Simulation summary

## Eu₂H₃Br (P3̄m1)
HSE06 results
calculated direct band gap: 1.70 eV

## ZrMnO₃ (R3c)
HSE06 results
calculated direct band gap: 4.60 eV

## Li6SeBr2Cl2 (C2/m)
HSE06 results
calculated direct band gap: 4.78 eV
calculated Eg (with SOC): 4.66 eV

## AgLaSbF (P4/nmm)
HSE06 results
calculated direct band gap: 0.26 eV
calculated Eg (with SOC): 0.00 eV

## Mo₄Eu₂O₁₅ (P1̄)
HSE06 results
calculated direct band gap: 2.87 eV

## KBa3NbO6 (R-3c)
HSE06 results
calculated direct band gap: 4.76 eV
calculated Eg (with SOC): 4.75 eV

## TiMg₃BaN₄ (Cm)
HSE06 results
calculated direct band gap: 3.63 eV
calculated Eg (with SOC): 3.32 eV

## CuMnP2S6 (C2)
HSE06 results
calculated direct band gap: 1.14 eV